According to PBEsol, a neutral missing vanadium atom (Va_V) in UV2 in Fd-3m (supercell size: 24 atoms) (remark: doubtful: the average over energy may be far from the value at the Fermi level itself, and can even change the other way) has a mean density of states in a window of roughly ±0.4 eV centred on E_F of 1.825 states/eV per atom.

At the SG4 level, a gold-for-platinum substitution (Au_Pt) (next to 8 Ag and 4 Pt) in Ag6Pt5 in Cm (1 of 15 replaced) shows a mean density of states in a window of roughly ±0.4 eV centred on E_F of 0.546 states/eV per atom.

At the LDA level, PdPt3Sb4Sr2 in P-4m2 shows a mean density of states in a window of roughly ±0.4 eV centred on E_F of 0.478 states/eV per atom.

According to SCAN+rVV10, La6GeSe5 in C2/m has a mean density of states in a window of roughly ±0.4 eV centred on E_F of 0.477 states/eV per atom.

According to r²SCAN, Fe substituting for Mn (4-fold site) in Y3Mn3S8 in R-3m (1 in 6) (remark: not the ground state) has a mean density of states in a window of roughly ±0.4 eV centred on E_F of 0.213 states/eV per atom, a spin polarization P close to the Fermi level of 26.78 %, a total magnetic moment per cell of 29 μB and a maximum local spin moment of 4.490 μB.

At the PBEsol level, a zirconium-for-magnesium substitution (Zr_Mg) in AlB2-type B2Mg in P6/mmm (4.17% Zr doping) shows a mean density of states in a window of roughly ±0.4 eV centred on E_F of 0.216 states/eV per atom.

At the rev-vdW-DF2 level, a tin-for-gallium substitution (Sn_Ga) (site 1 of 3) in Ga3GeSc4 in Pmm2 (1 of 12 replaced) shows a mean density of states in a window of roughly ±0.4 eV centred on E_F of 0.727 states/eV per atom.

According to HSE06, Fe substituting for Nb in NbO in Pm-3m (1 in 12) has a mean density of states in a window of roughly ±0.4 eV centred on E_F of 0.253 states/eV per atom, a spin polarization P close to the Fermi level of 10.91 %, a total magnetic moment per cell of 3.506 μB and a maximum local spin moment of 3.391 μB.